Computed values

ZrTa2Zn3 (space group P4/mmm, no. 123) was studied in r2SCAN, where its electronic DOS in a window of about ±0.2 eV centered on the Fermi energy equals 0.463 states/eV per atom. MnCo2Pb (space group Fm-3m) was studied in r2SCAN, where its average volume per atom equals 14.1 A^3/atom.